Calculated properties

Task: estimate the r²SCAN+rVV10 result for Sc-doped rocksalt Zn0.67Mg0.33O with Sc on 4.17% of cation sites and charge-compensating cation vacancies on 2.08% (zero pressure, one Zn29Mg16Sc2O48 SQS) (remark: the same calculation in HSE06 missed its lab check).
Answer: calculated band gap (counting any defect levels) 2.4 eV

Task: estimate the ωB97M-V/C-PCM//B3LYP-D4 result for Si-H scission by NH2O⁻ (aq., Si(OSiH3)(SiH3)2-H cluster for native Si oxide) (explicit solvation by 3 further H2O, 1 mol dm⁻³ etchant, associative mechanism as an alternative to the lowest route found) (remark: this method missed its lab check).
Answer: Gibbs energy barrier at 25 °C (largest rise from the reactants or any minimum reached first) 68.1 kJ/mol

Task: estimate the r²SCAN + harmonic transition-state theory result for interstitial F diffusion in trigonal W2C (tungsten carbide) (P-31m) ([001] direction, where diffusivity is lowest) (remark: not checked against measurements; most of the impurity would be trapped at vacancies, so a measured diffusivity would be lower; reaching this path from the most stable site may cost more).
Answer: log10 of the diffusivity in m²/s (100 °C) -39.5, log10 of the diffusivity in m²/s (400 °C) -24.9, log10 of the diffusivity in m²/s (800 °C) -18.2, activation energy of diffusion (Arrhenius slope at 400 °C) 2.41 eV and log10 of the diffusion prefactor D0 in m²/s (400 °C) -6.9

Task: estimate the HSE06 on r²SCAN geometries result for an O atom (bonded to 3 In and 1 Zn; 2.71 Å from the defect) at an O vacancy holding two H (charge 0; as two H on metals; the missing O was bonded to 3 In and 1 Zn; nearest metals In at 2.0 Å, Zn at 2.1 Å, In at 2.2 Å, In at 2.3 Å and Zn at 3.6 Å) in amorphous In-Ga-Zn oxide (In:Ga:Zn = 2:1:2) (remark: such values missed their lab check; a learned potential made the glass).
Answer: quadrupole coupling C_Q of ¹⁷O -2.67 MHz

Q: What does RPBE + defect scattering theory give for C on Si's site near Si on Hf's site in Hf2Si (I4/mcm) (remark: not checked against measurements)?
A: The residual resistivity in the dilute limit (averaged over directions) is 43.2 μΩ cm per at.%.

Q: What does HSE06 ΔSCF on r²SCAN+rVV10 geometries give for a Cl atom (bonded to Ta; Cl-Ta 2.31 Å; one of 2 alike) of intact adsorbed TaCl5 on bare (-111) surface of monoclinic HfO2 (adsorption density 0.76 nm⁻²) (remark: its lab check passed, but had no case like this)?
A: The core-level Cl 2p3/2 binding energy (from the vacuum level of the adsorbate-free surface, calibrated to one measured line) is 204.26 eV.

Q: What does HSE06 ΔSCF on r²SCAN geometries give for amorphous gallium zinc oxide with an atomic Ga:Zn ratio of 2:1 (defectless) (remark: such values missed their lab check; a learned potential made the glass)?
A: The change in the mean binding-energy difference O 1s less Zn 2p (relative to crystalline ZnO, highest of 8 quenched samples) is 0.12 eV and the scatter (1σ) of the change in the mean binding-energy difference O 1s less Zn 2p (over 8 quenched samples) is 0.08 eV.

Q: What does PBEsol on HSE06 geometries give for vanadium incorporated on the Si sublattice next to the H interstitial in 4H-SiC (4H polytype, charge -2, spin 1, on the quasi-cubic site of Si, about Cs symmetry, nucleus: Si with 4 C at 1.83 to 1.93 Å and 1 H at 1.87 Å, 2.94 Å from the atom with the most spin, mean of 2 alike)?
A: The net spin on the atom (in its Voronoi cell) is 0.015 electrons.